Computed values

| crystal | symmetry | case | functional | ionization energy [eV] |
|---|---|---|---|---|
| thallium manganese chloride(001) surface | No. 62 | slab thickness = 14.4 Å | r2SCAN+rVV10 | 5.96 |